Ba2UZnO6 [Fm-3m]; PBEsol; lowest optical phonon frequency at Γ (imaginary shown as negative): -69.20 1/cm; average electronic part of the relative permittivity: 4.951; direction-averaged n(0): 2.225; optical anisotropy Δn (n<sub>e</sub> − n<sub>o</sub>): 0.000
USrCa<sub>2</sub>O<sub>6</sub> [R-3]; MACE-MPA-0 (machine-learned potential); lowest optical phonon frequency at Γ (imaginary shown as negative): 114.2 1/cm
Sn<sub>2</sub>BAs [Cmcm]; PBEsol; lowest optical phonon frequency at Γ (imaginary shown as negative): 24.83 1/cm
Ni<sub>3</sub>CeB<sub>2</sub> [P6/mmm]; PET-OMat-S (machine-learned potential); lowest optical phonon frequency at Γ (imaginary shown as negative): 73.56 1/cm
Au<sub>2</sub>N<sub>2</sub>C<sub>2</sub>SO [Pm]; r2SCAN+D3(BJ); lowest optical phonon frequency at Γ (imaginary shown as negative): 38.06 1/cm
AlPtCoMn [F-43m]; SevenNet-l3i5 (machine-learned potential); lowest optical phonon frequency at Γ (imaginary shown as negative): 53.20 1/cm
MoNaRbF<sub>6</sub> [P312]; SevenNet-0 (machine-learned potential); lowest optical phonon frequency at Γ (imaginary shown as negative): 42.22 1/cm
ScAl2Ga2N5 [Imm2]; PBEsol; lowest optical phonon frequency at Γ (imaginary shown as negative): 113.8 1/cm
NaZn2AlSe4 [I-42m]; PBEsol; lowest optical phonon frequency at Γ (imaginary shown as negative): 52.06 1/cm
NiTiGe<sub>4</sub> [F222]; HSE06; lowest optical phonon frequency at Γ (imaginary shown as negative): -52.09 1/cm
C<sub>2</sub>H<sub>6</sub>N<sub>10</sub>O<sub>2</sub> [P-1], under 6 GPa; HSE06+D3(BJ); lowest optical phonon frequency at Γ (imaginary shown as negative): 71.89 1/cm
ordered KBr<sub>0.5</sub>I<sub>0.5</sub> [P4/mmm]; LDA; lowest optical phonon frequency at Γ (imaginary shown as negative): 31.48 1/cm; average electronic part of the relative permittivity: 2.934; direction-averaged n(0): 1.713; optical anisotropy Δn (n<sub>e</sub> − n<sub>o</sub>): -0.005
Li<sub>2</sub>RbCsGeO<sub>4</sub> [P-1]; MACE-MPA-0+D3(BJ) (machine-learned potential); lowest optical phonon frequency at Γ (imaginary shown as negative): 55.43 1/cm
PbCd2SSe2 [P3m1]; PET-OMat-S (machine-learned potential); lowest optical phonon frequency at Γ (imaginary shown as negative): -36.43 1/cm
β-indium monoselenide [P6<sub>3</sub>/mmc], -2% [0001] uniaxial strain; LDA; lowest optical phonon frequency at Γ (imaginary shown as negative): 22.69 1/cm
Pb<sub>2</sub>BaNa<sub>2</sub>Te<sub>4</sub> [C2/m]; PET-OMat-S (machine-learned potential); lowest optical phonon frequency at Γ (imaginary shown as negative): 25.49 1/cm
ordered Hf<sub>0.75</sub>Ti<sub>0.25</sub>RhAs [Pm]; PET-OMat-S (machine-learned potential); lowest optical phonon frequency at Γ (imaginary shown as negative): 80.64 1/cm
Pd<sub>3</sub>Ag<sub>5</sub> [Amm2]; PET-OMat-S (machine-learned potential); lowest optical phonon frequency at Γ (imaginary shown as negative): 74.41 1/cm
GeSeTe, 2D form, in-plane ε<sub>xx</sub> = ε<sub>yy</sub> = +1%; SevenNet-0 (machine-learned potential); lowest optical phonon frequency at Γ (imaginary shown as negative): 63.75 1/cm
Al<sub>2</sub>PtTa<sub>6</sub> [P-62m]; MACE-MPA-0 (machine-learned potential); lowest optical phonon frequency at Γ (imaginary shown as negative): 68.37 1/cm
PdAuPt<sub>4</sub>Co<sub>2</sub> [P4mm]; EAM (force field); lowest optical phonon frequency at Γ (imaginary shown as negative): 41.38 1/cm
Pt6NiBi [P4/mmm]; PET-OMat-S (machine-learned potential); lowest optical phonon frequency at Γ (imaginary shown as negative): 30.11 1/cm
WYMg<sub>2</sub>O<sub>6</sub> [R3]; SevenNet-0 (machine-learned potential); lowest optical phonon frequency at Γ (imaginary shown as negative): -334.7 1/cm
C<sub>7</sub>H<sub>10</sub>O<sub>5</sub> [P2<sub>1</sub>]; HSE06+D3(BJ); lowest optical phonon frequency at Γ (imaginary shown as negative): 41.13 1/cm
TlBa<sub>2</sub>PCl<sub>2</sub> [P-6m2], -2.25% strain along the [1-100] axis, no transverse cell relaxation; rev-vdW-DF2; lowest optical phonon frequency at Γ (imaginary shown as negative): 26.63 1/cm
MoNbSi<sub>2</sub>C<sub>4</sub> [P3m1]; PBEsol; lowest optical phonon frequency at Γ (imaginary shown as negative): 70.90 1/cm
MgPbHg₂Te₄ [I4̄2m, tetragonal]; PBEsol; lowest optical phonon frequency at Γ (imaginary shown as negative): 14.76 1/cm
Y2CoTiO6 [R-3]; PET-OMat-S (machine-learned potential); lowest optical phonon frequency at Γ (imaginary shown as negative): 88.24 1/cm
Cr<sub>2</sub>ZrSe<sub>8</sub> [P-3m1]; rVV10; lowest optical phonon frequency at Γ (imaginary shown as negative): -45.62 1/cm
CO<sub>2</sub> (carbon dioxide) [P4<sub>2</sub>/mnm]; rev-vdW-DF2; lowest optical phonon frequency at Γ (imaginary shown as negative): 97.22 1/cm
ZnLuCsF<sub>6</sub> [P312]; PET-MAD-S 1.6+D3(BJ) (machine-learned potential); lowest optical phonon frequency at Γ (imaginary shown as negative): 62.05 1/cm
nickeline (nickel arsenide) [P6<sub>3</sub>/mmc], under biaxial strain of +1.5% in the (10-10) plane; PET-OMat-S (machine-learned potential); lowest optical phonon frequency at Γ (imaginary shown as negative): 115.1 1/cm